Simulation summary

tetragonal GaSrN [P4/nmm] by PBEsol (remark: without LO-TO splitting) => highest Γ-point phonon frequency 680 1/cm
tetragonal Rh3Cu [I4/mmm] by r²SCAN => basal-plane resistivity scaling figure of merit (ρ_0λ) 5.366 10⁻¹⁶ Ω m², ρ_0λ along c 10.77 10⁻¹⁶ Ω m²
cubic Pt [Fm-3m] by WC => density of states N(E) averaged over approximately E_F ± 0.2 eV 1.832 states/eV per atom, average v_F 4.219 10⁵ m/s, directionally averaged bare plasma frequency 8.754 eV, orientation-averaged ρλ product 3.486 10⁻¹⁶ Ω m²; vs expt.: plasma energy = 5.1 eV
hexagonal CoWP [P-62m] by LDA (remark: doubtful: it includes the strain energy of another functional's geometry) => formation energy per atom -0.57 eV/atom